When Bi2 Ge2 Te5 in Cm is calculated with DFT (PBEsol) (remark: doubtful: the gap is so narrow that the bands may be inverted), the effective mass of electrons is 0.14 mₑ.